r2SCAN+rVV10 gives the band of the twist of CH2 bonded to C and O (mixed with the rock of CH3 bonded to C; one mode per cell) at the reacting site after the step O-H* + SiMe3(OEt) → O-SiMe2(OEt)* + CH4 on α-cristobalite SiO2(101) with 4.9 single silanols per nm² (1.6 nm² cell) (remark: not checked against measurements; the product may have lower forms) an IIR per cell (E ⊥ surface) of 0.0 km/mol. DFT-PBEsol predicts that the band of the bend of SiH bonded to three Si (2 modes per cell) at the reacting site after the step GeH3CH3(g) → GeH2CH3* + H* (at the two atoms of one dimer (bare Si and bare Si)) on clean Si(001)-(2×1) surface (in-plane cell area of 2.4 nm²) (remark: not checked against measurements; the product may have lower forms) has an IIR per cell (E ⊥ surface) of 0.4 km/mol.